Within DFT-PBEsol, Mg2Hg5S7 in R3m is found to have a bulk modulus B_0 of 59 GPa. InSbF₆ in C2/m, No. 12 (+2.25% shear deformation between [100] and [010]) was studied in DFT (r2SCAN) (remark: without LO-TO splitting), where its ω_max(Γ) equals 549 cm⁻¹. TiCrC₂ in R3m, No. 160 was studied in DFT (r2SCAN), where its mean density of states in a window of roughly ±0.2 eV centred on E_F equals 0.069 states/eV per atom. NdFe₂Si₂ in I4/mmm, No. 139 was studied in TM, where its total magnetic moment per atom equals 0.56 μ_B/atom. GaZrCN in R3m, No. 160 was studied in DFT-PBEsol (remark: doubtful: the cell is unstable against strain in DFT), where its elastic constant C11 equals 283.6 GPa, its elastic constant C12 equals 8.96 GPa, its elastic constant C13 equals -34.88 GPa, its elastic constant C33 equals 89.57 GPa and its elastic constant C44 equals -82.81 GPa. Within DFT (r2SCAN), Sc₅GaN₆ in Pmmm, No. 47 (using the Sc₅InN₆ cell parameters) is found to have a computed E_g^dir of 0.750 eV. Ag2NaLiZn2Se4 in C222 (on the lattice of K2NaLiZn2Se4) was studied in hybrid DFT (HSE06), where its computed band gap equals 1.12 eV. ordered GaP₀.₆Sb₀.₄ in R3m, No. 160 was studied in HISS, where its volume equals 23.2 Å3/atom. Within hybrid DFT (HSE06), ScAl₂B₂N₅ in Imm2, No. 44 is found to have a computed band gap of 2.95 eV. Within TM, Ga₂SiTe in I4̄2d, No. 122 is found to have an E_f of -0.09 eV atom⁻¹. Within PET-OMat-S (machine-learned potential), NiAg₈ in I4/mmm, No. 139 is found to have an E_f of 0.07 eV atom⁻¹. Within DFT (r2SCAN), ZnHfN₂ in P3m1, No. 156 is found to have a computed band gap of 2.70 eV.